First-principles data

Within transition-state theory on ωB97M-V//r2SCAN+rVV10, the reaction O-GaMe2* + H2O → O-GaMe(OH)* + CH4 (co-reactant's ligand exchange; following O-H* + GaMe3 → O-GaMe2* + CH4; the grafted Ga is bonded to one O and one OH of the surface) on hydroxylated bixbyite In2O3(111), with 3.4 bridging OH per nm² (1.78 nm² cell) (remark: r2SCAN+rVV10 missed its lab check on barriers; the barrier may be largely the molecule's release from another site) is found to have a log10(rate/s⁻¹) per free site from the gas at 1 Torr, 200 °C of -1.7, a log10(rate/s⁻¹) per free site from the gas at 1 Torr, 300 °C of -1.0, a log10(rate/s⁻¹) per free site from the gas at 1 Torr, 400 °C of -0.4, a log10[k(100 °C)/s⁻¹], starting from the adsorbed state of -4.9, a log10[k(200 °C)/s⁻¹], starting from the adsorbed state of -1.0 and a log10[k(300 °C)/s⁻¹], starting from the adsorbed state of 1.6. Mo(CO)6 adsorbed on a full inhibitor layer of thiophene (bound by thiophene → C4H4S*; 2.7 per nm²), less one molecule per cell, on bare W(110) slab (in-plane cell area 1.48 nm², pressure of the gas 10 Pa) was studied in transition-state theory on r2SCAN+rVV10 (remark: not checked against measurements; with estimated vibrations), where its common logarithm of the fraction of sites occupied by the intact molecule at equilibrium at 250 °C, disregarding reactions equals -7.4. An interstitial C atom (C_i) in cubic Fe [Im-3m, #229] (FM order, CH4/H2 atmosphere with 1 bar of each gas, with compound formation suppressed) was studied in r2SCAN on rescaled RPBE geometries (remark: the same calculation in RPBE missed its lab check on heats of solution; this functional tends to overestimate metals' moments), where its log10 of the carbon solubility (atoms per host atom) at 100 °C equals -13.8 and its log10 of the carbon solubility (atoms per host atom) at 400 °C equals -5.1. ZrO2:Sc (6.25 cat%) in the monoclinic P21/c phase with compensating V_O on 1.56% of sites (on a (001) polar-phase template at -2% epitaxial strain, in its own energetically favored orientation, one Zr30Sc2O63 quasirandom configuration) was studied in DFT (LDA) (remark: not checked against measurements), where its average clamped static dielectric constant equals 18.2, its strain-clamped static relative permittivity normal to the film, longest cell axis out of plane and unique twofold axis in plane equals 15.7, its mean electronic dielectric constant equals 5.27, its lowest principal static κ at fixed strain equals 15.6, its middle principal static relative permittivity at fixed strain equals 19.0 and its largest principal static dielectric constant at fixed strain equals 20.0. Within hybrid DFT (HSE06), W on Hf's site in monoclinic HfO2 [P21/c] (charge -1, spin 3/2, about C1 symmetry, nucleus: W with 7 O at 2.03 to 2.72 Å, part of the defect and with the most spin) is found to have a Voronoi spin population of the atom of 2.261 electrons, a net s-electron spin within the atom's projector augmented-wave sphere of 0.107 electrons, a N_p↑ − N_p↓ in the atom's PAW sphere of 0.005 electrons, a d-projected spin magnetization within the atom's PAW sphere of 2.110 electrons and a f component of the site's PAW-sphere spin magnetisation of 0.002 electrons. Within RPBE + Boltzmann transport with electron-phonon scattering, B1 YAs (remark: the same calculation in r2SCAN missed its lab check) is found to have a phonon contribution to the electrical resistivity at 295 K of 30.7 μΩ-cm and an electron mean free path λ at 295 K, from the ρλ product and the phonon-limited resistivity of 24.4 nm. cubic MgO [Fm-3m, #225] (fully relaxed (111)[1-10] shear deformation) was studied in DFT (r2SCAN), where its ρv² of the slowest elastic wave under 14% shear strain equals 52.6 GPa. Within hybrid DFT (HSE06), the N–N complex (N_O–N_O) in α-quartz SiO2 (-1 charge state, S = 1/2, symmetry close to C1) (remark: HSE06, which gave the structure, may spread the hole too far) is found to have a net spin magnetization summed over all N sites of 0.95 electrons, a net spin magnetization summed over all O sites of 0.04 electrons and a net spin magnetization summed over all Si sites of 0.01 electrons. Within HSE06 on r2SCAN geometries, GaAs:Ge (F-43m, N_Ge = 8.1×10²⁰ cm⁻³, 3.7% of As sites) (neutral dopants on a regular lattice, r2SCAN cell of the dopant-free crystal, SOC off) (remark: not checked against measurements) is found to have a change in energy with doping of the lowest level arising from valence band edge splitting of -0.556 eV, a spectral weight of the lowest VBM-derived level of 10 %, a shift caused by doping in the second lowest of the levels split from the top of the valence band of 0.196 eV and a spectral weight of the second-lowest sublevel of the split valence band edge of 90 %. The reaction Si(SiH3)4(g) → Si(SiH3)3* + SiH3* (dissociative adsorption) at the two atoms of one dimer (bare Si and bare Si) on otherwise Cl-covered Si(001)-2×1 (2.36 nm² cell) was studied in r2SCAN+rVV10, where its change in the supercell dipole moment along the outward surface normal from the pre-reaction surface to the TS equals 0.22 e Å and its change in the cell's outward dipole (with the products adsorbed, from the surface before the step) equals 0.19 e Å. Al(CH3CH(CH3)O)(N(CH3)2)2 adsorbed on Al-terminated γ-TiAl(110) was studied in detailed balance with unit sticking on optB88-vdW//rev-vdW-DF2 (remark: the same calculation in rev-vdW-DF2 missed its lab check on binding energies), where its common logarithm of the desorption rate coefficient k_des in s⁻¹ at 200 °C equals -11.3, its common logarithm of the desorption rate coefficient k_des in s⁻¹ at 300 °C equals -5.6 and its common logarithm of the desorption rate coefficient k_des in s⁻¹ at 400 °C equals -1.6. gaseous IrCl(NH2) (name: amidochloroiridium) was studied in PBE0-D3(BJ)//ωB97X-D3(BJ) (remark: not checked against measurements; a ground state's spin is unsure), where its vertical IE equals 8.80 eV, its IP_ad equals 8.65 eV, its EA (vertical) equals 1.79 eV and its EA (adiabatic) equals 2.14 eV.